Task: estimate the TM result for A15 V<sub>3</sub>Ir.
Answer: density of states within about 0.4 eV of the Fermi level 0.797 states/eV per atom

Task: estimate the GGA-PBEsol result for C14 HfFe<sub>2</sub>.
Answer: density of states within about 0.4 eV of the Fermi level 0.973 states/eV per atom, spin polarisation near the Fermi level -8.78 % and largest spin moment on one atom 1.660 μB

Q: What does GGA-PBEsol give for AgCu<sub>4</sub>Zn<sub>8</sub> in C2/m, no. 12?
A: The density of states within about 0.4 eV of the Fermi level is 0.204 states/eV per atom.

Task: estimate the r²SCAN result for a platinum-on-copper substitution in Au<sub>2</sub>CuIn<sub>2</sub>Sn in P-4m2, no. 115 (substituted fraction x = 1/4).
Answer: density of states within about 0.4 eV of the Fermi level 0.369 states/eV per atom

Q: What does r2SCAN+D3(BJ) give for Nb3Mo3AgAl in R3?
A: The density of states within about 0.4 eV of the Fermi level is 0.992 states/eV per atom.

Task: estimate the GGA-PBEsol result for a neutral Mn-on-Zr antisite in ZrNbMn4 in F-43m (24-atom cell).
Answer: density of states within about 0.4 eV of the Fermi level 1.372 states/eV per atom, spin polarisation near the Fermi level 9.37 %, net spin moment of the cell 13.23 μB and largest spin moment on one atom 3.083 μB

Task: estimate the DFT-LDA result for an antimony-on-selenium substitution (site 3 of 5) in ordered HfSe<sub>1.25</sub>Te<sub>0.75</sub> in P3m1, no. 156 (substituted fraction x = 1/15) (remark: doubtful: the average over energy may be far from the value at the Fermi level itself, and can even change the other way).
Answer: density of states within about 0.4 eV of the Fermi level 0.248 states/eV per atom

Task: estimate the optB88-vdW result for Ta<sub>3</sub>CrAl<sub>2</sub>C<sub>2</sub> in P3m1, no. 156.
Answer: density of states within about 0.4 eV of the Fermi level 0.474 states/eV per atom

Task: estimate the GGA-PBEsol result for Se in Pm-3m, no. 221.
Answer: density of states within about 0.4 eV of the Fermi level 0.506 states/eV per atom

Task: estimate the GGA-PBEsol result for HfNi12Al3 in P4/mmm.
Answer: density of states within about 0.4 eV of the Fermi level 0.898 states/eV per atom, spin polarisation near the Fermi level -18.69 % and largest spin moment on one atom 0.245 μB

Q: What does SOGGA11 give for a neutral titanium vacancy in Sr<sub>2</sub>Ti<sub>2</sub>O<sub>5</sub> in P4/mmm, no. 123 (36-atom supercell)?
A: The density of states within about 0.4 eV of the Fermi level is 0.328 states/eV per atom.

Q: What does GGA-PBEsol give for a hafnium-on-titanium substitution in TiRh<sub>3</sub> in Pm-3m, no. 221 (substituted fraction x = 1/8)?
A: The density of states within about 0.4 eV of the Fermi level is 0.880 states/eV per atom.